compound  case  theory  remark  gas-phase ΔE<sub>el</sub> part of the activation Gibbs energy at 25 °C [kJ mol⁻¹]  continuum solvation contribution to ΔG‡ at 25 °C [kJ mol⁻¹]  zero-point correction to the Gibbs free energy barrier at 25 °C [kJ mol⁻¹]  thermal enthalpy term ΔH‡_therm of the Gibbs energy of activation at 25 °C [kJ mol⁻¹]  -TΔS term in the Gibbs free energy barrier at 25 °C [kJ mol⁻¹]
Si-O cleavage by aqueous HF/HCl in a Si(OSiH<sub>3</sub>)<sub>3</sub>-OSiH<sub>3</sub> cluster representing SiO<sub>2</sub>  associative mechanism, 3 additional explicit waters, preformed etchant complex at 1 mol/L  ωB97M-V/SMD//B3LYP-D4  this method missed its lab check  -17.8  6.2  12.4  -3.7  70.3